DFT results

At the GGA-PBEsol level, orthorhombic WScO4 (Cmmm) shows a VRH shear modulus G of 88.59 GPa, an E_VRH of 233.6 GPa, a Hill-averaged Poisson ratio of 0.318, a v_L (polycrystal) of 6.866 km/s, a speed of sound (shear waves, polycrystal) of 3.545 km/s and a Debye characteristic temperature from elastic data of 523.6 K.
According to PET-MAD-S 1.6+D3(BJ) (machine-learned potential), tetragonal Zn3SeTe2 (I-4m2) has a VRH shear modulus G of 26.64 GPa, an E_VRH of 68.43 GPa, a C11 of 93.83 GPa, a C12 of 23.05 GPa, a C13 of 41.84 GPa and a C33 of 75.22 GPa.
At the GGA-PBEsol level, triclinic AlCsC2S5O (P1) shows a VRH shear modulus G of 13.59 GPa, an E_VRH of 35.26 GPa, a max. Γ phonon freq. (computed cell) of 1324 cm⁻¹, a ΔE_mix vs. R-3 CsAlC2O6 and R-3 CsAlC2S6 of 36.32 meV atom⁻¹, a Hill-averaged Poisson ratio of 0.297 and a v_L (polycrystal) of 4.102 km/s.
According to r²SCAN, tetragonal In2Al2PBi3 (P-4m2) has a VRH shear modulus G of 23.90 GPa, an E_VRH of 61.21 GPa, a C11 of 82.03 GPa, a C12 of 21.90 GPa, a C13 of 35.28 GPa and a C33 of 70.08 GPa.
According to PET-OMat-S (machine-learned potential), tetragonal ZrBa2S2Se2 (I4/mmm) has a VRH shear modulus G of 25.21 GPa, an E_VRH of 64.93 GPa, a C11 of 107.5 GPa, a C12 of 26.96 GPa, a C13 of 25.64 GPa and a C33 of 88.99 GPa.
At the r²SCAN level, triclinic GaInCuAuTeSe3 (P1) shows a VRH shear modulus G of 18.88 GPa, an E_VRH of 50.38 GPa, a ΔE_mix vs. I-4 AuCuInGaTe4 and I-4 AuCuInGaSe4 of 7.357 meV atom⁻¹, a Hill-averaged Poisson ratio of 0.335, a v_L (polycrystal) of 3.427 km/s and a speed of sound (shear waves, polycrystal) of 1.709 km/s.
At the MACE-MPA-0 (machine-learned potential) level, ZnPtAl5 (P4/mmm) shows a VRH shear modulus G of 17.35 GPa, an E_VRH of 48.99 GPa, a C11 of 129.8 GPa, a C12 of 71.39 GPa, a C13 of 76.36 GPa and a C33 of 129.6 GPa.
At the MACE-MPA-0+D3(BJ) (machine-learned potential) level, rhombohedral PdO2 (palladium dioxide) (R-3m) shows a VRH shear modulus G of 38.51 GPa, an E_VRH of 97.77 GPa, a C11 of 240.2 GPa, a C12 of 89.70 GPa, a C13 of 20.79 GPa and a C33 of 60.66 GPa.
At the SevenNet-0 (machine-learned potential) level, tetragonal Al4V2Sc (I4/mmm) shows a VRH shear modulus G of 39.15 GPa, an E_VRH of 106.0 GPa, a C11 of 180.6 GPa, a C12 of 111.2 GPa, a C13 of 84.76 GPa and a C33 of 171.7 GPa.
At the GGA-PBEsol level, tetragonal LiEuSF (P4/nmm) shows a VRH shear modulus G of 37.01 GPa, an E_VRH of 91.18 GPa, a C11 of 113.8 GPa, a C12 of 24.59 GPa, a C13 of 37.29 GPa and a C33 of 85.94 GPa.
At the PET-OMat-S (machine-learned potential) level, orthorhombic V2Hf2C3N (Pmmm) shows a VRH shear modulus G of 184.8 GPa, an E_VRH of 443.3 GPa, a Hill-averaged Poisson ratio of 0.199, a v_L (polycrystal) of 7.117 km/s, a speed of sound (shear waves, polycrystal) of 4.361 km/s and a Debye characteristic temperature from elastic data of 647.0 K.
According to MACE-MPA-0 (machine-learned potential), Gd5AsSb4 (I4/mmm) has a VRH shear modulus G of 34.07 GPa, an E_VRH of 85.54 GPa, a C11 of 100.9 GPa, a C12 of 56.04 GPa, a C13 of 17.27 GPa and a C33 of 141.2 GPa.
At the SevenNet-l3i5 (machine-learned potential) level, cubic GaAuZr6 (Pm-3) shows a VRH shear modulus G of 28.94 GPa, an E_VRH of 79.25 GPa, a C11 of 158.3 GPa, a C12 of 72.30 GPa, a C44 of 22.10 GPa and a Hill-averaged Poisson ratio of 0.369.
At the PET-OMAD-S (machine-learned potential) level, triclinic ordered CuHgGaTe0.5S2.5 (P1) shows a VRH shear modulus G of 24.18 GPa, an E_VRH of 64.58 GPa, a Hill-averaged Poisson ratio of 0.335, a v_L (polycrystal) of 4.004 km/s, a speed of sound (shear waves, polycrystal) of 1.993 km/s and a Debye characteristic temperature from elastic data of 238.6 K.
According to PET-OMAD-S (machine-learned potential), tetragonal HfGeSe (P4/nmm) has a VRH shear modulus G of 68.17 GPa, an E_VRH of 170.4 GPa, a C11 of 184.0 GPa, a C12 of 89.07 GPa, a C13 of 70.46 GPa and a C33 of 193.1 GPa.
At the PET-MAD-S 1.6+D3(BJ) (machine-learned potential) level, monoclinic ordered Al2Se0.5S2.5 (Cm) shows a VRH shear modulus G of 26.10 GPa, an E_VRH of 66.07 GPa, a max. Γ phonon freq. (computed cell) of 528.3 cm⁻¹, a ΔE_mix vs. P3m1 Al2Se3 and P3m1 Al2S3 of 3.627 meV atom⁻¹ and a Hill-averaged Poisson ratio of 0.266.
According to SevenNet-0 (machine-learned potential), tetragonal SnIrSc2 (P4/mmm) has a VRH shear modulus G of 20.18 GPa, an E_VRH of 56.38 GPa, a C11 of 144.8 GPa, a C12 of 59.99 GPa, a C13 of 72.99 GPa and a C33 of 119.8 GPa.
At the SevenNet-l3i5 (machine-learned potential) level, trigonal ScGa4YN6 (P3m1) (remark: doubtful: the cell is unstable against strain in DFT) shows a VRH shear modulus G of 53.66 GPa, an E_VRH of 144.2 GPa, a C11 of 247.4 GPa, a C12 of 103.0 GPa, a C13 of 101.5 GPa and a C33 of 284.9 GPa.
At the PET-OMat-S (machine-learned potential) level, Ti6MoWGe4 (C2/m) shows a VRH shear modulus G of 49.84 GPa, an E_VRH of 134.0 GPa, a Hill-averaged Poisson ratio of 0.344, a v_L (polycrystal) of 5.271 km/s, a speed of sound (shear waves, polycrystal) of 2.571 km/s and a Debye characteristic temperature from elastic data of 343.1 K.
At the EAM (force field) level, orthorhombic MoW4Ta3 (Pmm2) shows a VRH shear modulus G of 104.3 GPa, an E_VRH of 272.9 GPa, a Hill-averaged Poisson ratio of 0.308, a v_L (polycrystal) of 4.753 km/s, a speed of sound (shear waves, polycrystal) of 2.502 km/s and a Debye characteristic temperature from elastic data of 323.1 K.
At the MACE-MPA-0 (machine-learned potential) level, rhombohedral TlKGe2Br6 (R3) shows a VRH shear modulus G of 3.21 GPa, an E_VRH of 8.27 GPa, a C11 of 12.16 GPa, a C12 of 6.18 GPa, a C13 of 4.50 GPa and a C33 of 7.20 GPa.
At the PET-MAD-S 1.6 (machine-learned potential) level, trigonal Ag2RbFrTe2 (P-3m1) shows a VRH shear modulus G of 12.13 GPa, an E_VRH of 31.03 GPa, a C11 of 54.84 GPa, a C12 of 24.95 GPa, a C13 of 11.76 GPa and a C33 of 25.63 GPa.
At the MACE-MPA-0 (machine-learned potential) level, orthorhombic BiCa2Sb2 (Immm) shows a VRH shear modulus G of 17.94 GPa, an E_VRH of 46.65 GPa, a Hill-averaged Poisson ratio of 0.300, a v_L (polycrystal) of 3.326 km/s, a speed of sound (shear waves, polycrystal) of 1.777 km/s and a Debye characteristic temperature from elastic data of 187.8 K.
At the PET-MAD-S 1.6 (machine-learned potential) level, trigonal Bi2SnCdK2 (P3m1) shows a VRH shear modulus G of 8.81 GPa, an E_VRH of 22.72 GPa, a C11 of 39.61 GPa, a C12 of 15.04 GPa, a C13 of 7.73 GPa and a C33 of 27.24 GPa.